| Compound | Space group | Theory | Result |
|---|---|---|---|
| tetragonal Ca2MgNP | P4/mmm, tetragonal | DFT (PBEsol) | G_Hill 62.24 GPa; Young's modulus (Voigt–Reuss–Hill average) 146.5 GPa; elastic stiffness constant C11 167.9 GPa; elastic stiffness constant C12 17.54 GPa; elastic stiffness constant C13 33.35 GPa; elastic stiffness constant C33 178.2 GPa |
| tetragonal MgNi2B2 | I4/mmm, tetragonal | MACE-MPA-0 (machine-learned potential) | bulk elastic modulus 170 GPa |